crystal	space group	case	method	remark	result
wurtzite-phase Al₀.₆₇Sc₀.₃₃N(0001) layer between two platinum (111) contacts held at the same potential	-	8 cation planes thick, ordered alloy with zigzag chains of the rarer cation, fcc Pt strained to fit the film, single domain, with 1/3 O added for each outermost cation at its top interface, polarized toward the top interface	LDA on r²SCAN+rVV10 geometries	not checked against measurements; an interface reacted	out-of-plane internal field E_int in the film (positive if parallel to the polarization) -3.7 MV/cm
free-standing (111) slab of polar orthorhombic (Pca21) HfO₂ with 5 cation layers	-	polar c axis, 1 O replaced by N on the positive surface and 1 by F on the negative surface per 45 Å² cell	r²SCAN+rVV10	not checked against measurements	expansion (+) or contraction (−) of the 1–2 cation layer spacing relative to bulk (numbering starts at the face the polarization points toward) -1.1 %; expansion (+) or contraction (−) of the 2–3 cation layer spacing relative to bulk (numbering starts at the face the polarization points toward) 0.1 %
pristine Ru(0001)	-	band of the umbrella of CH3 bonded to C (mixed with the antisymmetric deformation of CH3 bonded to C; 5 modes per cell) at the reacting site after the step Cu(acac)2 → Cu(acac)* + acac*, in-plane cell area of 1.0 nm²	r²SCAN+rVV10	the product may have lower forms	proportion of the band due to the named motion 65 %
copper	Fm3̄m, cubic	Sc impurity	RPBE on r²SCAN geometries	the same calculation in r2SCAN missed its lab check on differences between solutes	activation energy for vacancy-mediated diffusion at equilibrium, referenced to the most stable site 1.36 eV
[Hg(H₂O)₆]²⁺(aq) + C₆H₅N₃(aq) ⇌ [Hg(C₆H₅N₃)(H₂O)₅]²⁺(aq) + H₂O	-	ligand, in any protonation state: benzotriazole	LC-ωPBE-D3(BJ)/SMD//B3LYP-D4 with no outer waters	the same calculation in ωB97M-V/SMD missed its lab check; the method's mean absolute error on like measurements is 10.4 log units	log10 of the complex formation constant at 25 °C 3.9
nickel trialuminide	Pnma, orthorhombic	cementite-type, c < a < b, relaxed uniaxial tension along [100]	DFT-PBEsol	not checked against measurements	nominal tensile strain at the stress maximum 12.5 %
C_O+H near the a-SiO₂/a-InGaZnO₄ interface (model 2)	-	depth in a-InGaZnO₄ = 3.4 Å, relative to interface 2	DFT-HSE06	one site in one model; this method missed its lab check	isotropic C1̄3 hyperfine coupling of the atom with the most spin at charge state +2 89.6 MHz
OH-terminated α-cristobalite SiO₂(101), 4.9 single SiOH/nm²	-	reaction O-AlMe(OiPr)* + OH → O-Al(OH)(OiPr)* + Me (ligand's substitution by a radical; following O-H* + AlMe2(OiPr) → O-AlMe(OiPr)* + CH4; the grafted Al is bonded to one O and one OH of the surface), A = 1.63 nm² per surface cell	RPBE//r²SCAN+rVV10	not checked against measurements; an electron probably moves on adsorption; the surface has already gained unpaired spins	pre-reaction adsorption energy, negative when bound -1.59 eV